PBE0-D3(BJ)/SMD//B3LYP-D4 run on neutral aqueous hydrolysis of Sc(OH)F(H2O)–NHSc(OH)2(H2O) (a cluster mimicking ScN) at the Sc–N bond, 3 further explicit waters, in pure water, hydrolysis (remark: this method missed its lab check; the metal has fewer neighbors than in many solids, so may react far more easily than its film; the metal may hold too few waters; ωB97M-V's barriers on metals are below measured ones; forms with a further bridge, which can be much lower, were left out) finished: Gibbs energy barrier at 25 °C (largest rise from the reactants or any minimum reached first) = 47.1 kJ/mol, log10 of the Eyring rate per bond in s⁻¹ (25 °C, in pure water) = 4.5